* Ge3 N4 [#220], carbon substituting for nitrogen (C_{N}), substitution level 1/16: GGA-PBE theoretical largest gap near E_F 0.832 eV, theoretical energy gap between occupied and unoccupied states 0.832 eV